First-principles data

Q: What does r2SCAN give for ordered Zn0.6Cd0.4S0.6Se0.4 in #71?
A: The mean bond length at the Zn site for 6-fold coordination is 2.646 Å.